Computed values

| formula | symmetry | system | theory | remark | result |
|---|---|---|---|---|---|
| Mg₂Au₉Ag intermetallic | P4/mmm, tetragonal | Cd replacing Mg, 1 out of 4 | HSE06 | - | electronic DOS in a window of about ±0.4 eV centered on the Fermi energy 0.238 states/eV per atom |
| In6NP5 | P3m1 | Si substituting for N, 1 in 4 | MS1 | doubtful: it includes the strain energy of another functional's geometry | energy of substitution -0.11 eV |
| Ag₂Ga₂STe₃ | C2, monoclinic | P replacing Te (site 1 of 2), 1 out of 12 | HSE06 | - | theoretical largest E_g near the Fermi energy 0.828 eV; theoretical occupied-unoccupied gap 0.418 eV; net spin magnetisation per cell 1 μ_B; max. atomic spin moment m_s 0.308 μ_B |
| HfZrTa4Al2C8 | P1 | - | MACE-MPA-0 (machine-learned potential) | - | S-wave velocity of the polycrystalline material 3.919 km s⁻¹; Θ_D (elastic) 577.2 K |
| SrCd₂As₂ (strontium cadmium arsenide) | P3̄m1, trigonal | - | r2SCAN | - | average volume per atom 25.9 Å³ per atom |
| ZnAl intermetallic | P4/nmm, tetragonal | neutral missing Zn atom, supercell of 32 atoms | r²SCAN+rVV10 | doubtful | electronic DOS in a window of about ±0.4 eV centered on the Fermi energy 0.334 states/eV per atom |
| PdNi₂S₄ (palladium nickel sulfide) | I4₁/amd, tetragonal | - | AM05 | - | electronic DOS in a window of about ±0.4 eV centered on the Fermi energy 0.554 states/eV per atom |
| Ga₂BN₂P | Imm2, orthorhombic | (100) slab, 4.8 Å thick | PBEsol | - | surface energy γ 1.40 J/m² |
| MgZn₂O₃ (magnesium zinc oxide) | Cc, monoclinic | (010) slab, 9.6 Å thick | HISS | - | ionization potential (IP) 7.18 eV |
| YScInN₃ (yttrium scandium indium nitride) | P4/nmm, tetragonal | (001) slab, 13.9 Å thick | TASK | - | ionization potential (IP) 2.63 eV |
| InGa₂As₃ (indium gallium arsenide) | Pmm2, orthorhombic | neutral missing Ga atom (site 2 of 3), supercell of 24 atoms | r2SCAN | - | average displacement of first-nearest-neighbor atoms away from the defect site -0.273 Å; maximum host-atom displacement 0.454 Å |
| Ga₅AlAs₄Sb₂ | Pmm2, orthorhombic | - | HISS | - | theoretical largest E_g near the Fermi energy 1.442 eV; theoretical occupied-unoccupied gap 1.442 eV |
| Zr₂Fe₂In intermetallic | P4/mbm, tetragonal | Na replacing Zr, 1 out of 12 | r2SCAN | - | electronic DOS in a window of about ±0.4 eV centered on the Fermi energy 0.718 states/eV per atom; spin polarization P close to the Fermi level -12.32 %; net spin magnetisation per cell 21.85 μ_B; max. atomic spin moment m_s 2.540 μ_B |
| Hf₃Sn₂S₂Se₈ | P3̄m1, trigonal | neutral missing Se atom (site 3 of 4), 45-atom cell, chemical potentials of the pure elements | rVV10 | doubtful | defect formation energy 3.37 eV |
| AsSe₂ | C2/m, monoclinic | P replacing Se (site 3 of 4), 1 out of 24 | r²SCAN+D3(BJ) | - | theoretical largest E_g near the Fermi energy 0.748 eV; theoretical occupied-unoccupied gap 0.000 eV |
| KLiRhF₆ (potassium lithium rhodium fluoride) | P312, trigonal | - | r2SCAN | - | unit cell dimension a 5.195 Å; c lattice constant 5.829 Å; ρ 3.206 g/cm³; nearest-neighbor distance averaged over all atoms 2.012 Å; minimum nearest-neighbour distance 1.919 Å |